DFT results

* cobalt metal in Fm-3m: DFT-PBE net magnetic moment 1.66 μB per atom [observed: saturation moment per atom 1.7 μB (fcc, approximate value)]
* Al8Ga8Fe7Ti6 in Fm-3m: DFT-PBE net magnetic moment 0.13 μB per atom